B3LYP-D4/C-PCM gives the intermediate in the aqueous cleavage of the Ge-O bond of Ge(GeH3)(OH)2-OGeH3 (a cluster model of germanium's native oxide) by OH⁻ (3 further explicit waters, etchant at 1 mol/L, associative path; at this point: adduct) a distance between the central Ge and the leaving O of 1.975 angstrom.

B3LYP-D4/C-PCM predicts that the third transition state in the aqueous cleavage of the Ge-O bond of Ge(OH)3-OSiH3 (a cluster model of SiGe's oxide) by acid hydrolysis with H3O⁺ (2 further explicit waters, etchant at 1 mol/L, associative path; at this point: Ge-O breaks and H transfer) has a distance between the central Ge and the leaving O of 2.293 angstrom and a modulus of the imaginary frequency ωi of 403 cm-1.

B3LYP-D4/C-PCM predicts that the second intermediate state on the reaction path for Ge–O bond rupture by H₃PO₄ in water-solvated Ge(OH)₃-OGe(OH)₃ (cluster model for GeO₂) (6 further explicit waters, etchant at 1 mol/L, associative path; at this point: adduct) has a distance between the central Ge and the leaving O of 2.029 angstrom.